Simulation summary

rev-vdW-DF2 on r²SCAN+rVV10 geometries run on Sb (single atom) / free-standing pristine 1L 1T-TiS2 (remark: the same calculation in r2SCAN+rVV10 missed its lab check) finished: E_ads at the most favorable site, referenced to the isolated atom, positive for binding = 1.89 eV, energy at the top of the pass-through barrier, relative to the atom far from the sheet = 1.22 eV
HSE06+rVV10 on r²SCAN+rVV10 geometries run on single Rh atom on a freestanding h-BN monolayer with a tetravacancy made by removing one nitrogen atom and its three nearest neighbours (remark: the same calculation in r2SCAN+rVV10 missed its lab check) finished: E_ads at the most favorable site, referenced to the isolated atom, positive for binding = 7.10 eV, most favourable site energy, adatom on the perfect sheet taken as zero = -6.15 eV
RPBE on r²SCAN+rVV10 geometries run on single Na atom on freestanding graphene with a H-terminated four-atom hole (one C and its three neighbours), one H on each of 6 rim atoms (remark: the same calculation in r2SCAN+rVV10 missed its lab check) finished: E_ads at the most favorable site, referenced to the isolated atom, positive for binding = 1.05 eV, energy at the top of the pass-through barrier, relative to the atom far from the sheet = -0.39 eV, most favourable site energy, adatom on the perfect sheet taken as zero = -0.61 eV, energy difference between the penetration transition state and an adatom on the pristine sheet, positive if the transition state is higher = 0.05 eV
PBEsol on rescaled r²SCAN geometries run on Cu (Fm-3m), C-Cl pair (interstitial C and Cl on Cu's site), 108-site supercell, 2.74 Å apart, sharing no host neighbours, C beside 5 Cu (remark: not checked against measurements) finished: E_b (positive if bound) = -0.364 eV
RPBE on r²SCAN+rVV10 geometries run on single Au atom on free-standing ML 1H-MoTe2 with one empty Te column (remark: the same calculation in r2SCAN+rVV10 missed its lab check) finished: E_ads at the most favorable site, referenced to the isolated atom, positive for binding = 1.74 eV, energy at the top of the pass-through barrier, relative to the atom far from the sheet = -1.20 eV, most favourable site energy, adatom on the perfect sheet taken as zero = -1.10 eV, energy difference between the penetration transition state and an adatom on the pristine sheet, positive if the transition state is higher = -0.56 eV
r²SCAN+rVV10 run on Ti adatom on a free-standing 1H-WSe2 monolayer with two neighbouring V_Se2 column vacancies, top and bottom Se missing in each (remark: this method missed its lab check) finished: E_ads at the most favorable site, referenced to the isolated atom, positive for binding = 5.04 eV, energy at the top of the pass-through barrier, relative to the atom far from the sheet = -3.79 eV, energy at the most stable site relative to bulk Ti = -0.16 eV, energy at the through-sheet saddle point with respect to bulk titanium = 1.09 eV, most favourable site energy, adatom on the perfect sheet taken as zero = -3.49 eV, energy difference between the penetration transition state and an adatom on the pristine sheet, positive if the transition state is higher = -2.24 eV
rev-vdW-DF2 on r²SCAN+rVV10 geometries run on one Pd atom on free-standing pristine monolayer 1T-SnS2 (remark: the same calculation in r2SCAN+rVV10 missed its lab check) finished: E_ads at the most favorable site, referenced to the isolated atom, positive for binding = 3.33 eV, energy at the top of the pass-through barrier, relative to the atom far from the sheet = -1.30 eV
rev-vdW-DF2 on r²SCAN+rVV10 geometries run on In adatom on substrate-free graphene with a V_2 (divacancy) defect (remark: the same calculation in r2SCAN+rVV10 missed its lab check) finished: E_ads at the most favorable site, referenced to the isolated atom, positive for binding = 1.72 eV, energy at the top of the pass-through barrier, relative to the atom far from the sheet = -1.05 eV, most favourable site energy, adatom on the perfect sheet taken as zero = -0.78 eV, energy difference between the penetration transition state and an adatom on the pristine sheet, positive if the transition state is higher = -0.11 eV